Computed values

Crystal & Space group & System & Method & Result \\
\hline
PbTiP2O8 & C2/m & on the lattice of CaTiP2O8 & DFT (r2SCAN) & average nearest-neighbour interatomic distance 1.636 Å; mean bond length between the Pb site and its 6 nearest neighbours 2.534 Å \\
AsOF & Cc & +3% biaxial strain in the (100) plane, other dimensions held & HSE06+D3 & average nearest-neighbour interatomic distance 1.773 Å; shortest F–neighbor distance in the first coordination shell 1.778 Å; maximum distance from F to its first-shell neighbors 1.778 Å \\
Mn4Co8Sn3Si & R-3m & on the lattice of Mn4Co8Ge3Si & DFT (r2SCAN) & average nearest-neighbour interatomic distance 2.381 Å; mean bond length between the Sn site and its 8 nearest neighbours 2.473 Å \\
B19 TiPd & Pmma & -3.6% uniaxial strain along [100], other dimensions held & DFT (r2SCAN) & average nearest-neighbour interatomic distance 2.657 Å; shortest Ti–neighbor distance in the first coordination shell 2.657 Å; maximum distance from Ti to its first-shell neighbors 2.949 Å \\